Calculated properties

When an ordered alloy with scandium at a site fraction x = 1/2 on the gallium sublattice of gallium nitride in P63mc (wurtzite-type, uncharged GaScN2 cell in space group P3m1 with full (0001) monolayers of Sc, [0001] tensile loading with all other stresses relaxed to zero) is calculated with DFT (r2SCAN), the length of the most stretched Sc–N bond at 0% tensile strain is 2.142 angstrom, the length of the most stretched Sc–N bond at 1% tensile strain is 2.148 angstrom, the length of the most stretched Sc–N bond at 2.5% tensile strain is 2.159 angstrom, the length of the most stretched Sc–N bond at 5% tensile strain is 2.184 angstrom, the length of the most stretched Sc–N bond at 7.5% tensile strain is 2.217 angstrom and the length of the most stretched Sc–N bond at 10% tensile strain is 2.260 angstrom.